DFT results

Mo$_{3}$S$_{4}$Te$_{2}$ in No. 164 was studied in DFT-HSE06 (remark: doubtful: it includes the strain energy of another functional's geometry), where its energy of formation equals -0.42 eV per atom.
Within PET-OMat-S (machine-learned potential), BaCs$_{2}$ClI$_{3}$ in No. 71 is found to have an energy of formation of -1.90 eV per atom.
CuCsC$_{2}$ in No. 123 was studied in RPA@r2SCAN, where its energy of formation equals 0.18 eV per atom.
Within DFT-HSE06, Rb$_{2}$K$_{2}$TeSe in No. 74 (remark: doubtful: it includes the strain energy of another functional's geometry) is found to have an energy of formation of -1.14 eV per atom.
Within DFT-HSE06, IrSr$_{3}$O$_{6}$ in No. 225 (remark: doubtful: it includes the strain energy of another functional's geometry) is found to have an energy of formation of -1.97 eV per atom.
Within DFT-r2SCAN, AlSr$_{3}$O$_{4}$F in No. 140 is found to have an energy of formation of -3.39 eV per atom.
Within DFT-HSE06, Zn$_{4}$Sr$_{3}$Si$_{2}$ in No. 12 (remark: doubtful: it includes the strain energy of another functional's geometry) is found to have an energy of formation of -0.33 eV per atom.
Ag$_{2}$Hg$_{7}$ in No. 162 was studied in DFT-HSE06, where its energy of formation equals 0.06 eV per atom.